First-principles data

Q: What does r2SCAN+rVV10 give for a surface Ru atom (bonded to 2 H and 9 Ru, and to N of the adsorbate; 0.1 Å above the adsorbate-free surface's top heavy atom; one of 2 alike) beside reacted NH (turned into NH2 (with H from the slab, on Ru)) on Ru(0001), with a full layer of H in fcc hollows (coverage 0.99 per nm²) (remark: other products may be lower)?
A: The d_min(Ru–H) is 1.85 Å, the max. Ru-H bond distance is 1.87 Å, the shortest Ru–Ru bond is 2.57 Å, the d_max(Ru–Ru) is 2.77 Å and the surface–adsorbate Ru–N bond length is 2.09 Å.